Computed values

PBE gives As3InK6 in No. 11 a mean distance from K to its 11 nearest neighbours of 3.728 Å.
PBEsol predicts that K2Cu2Cl3Br3 in Cm has a mean distance from K to its 11 nearest neighbours of 3.479 Å.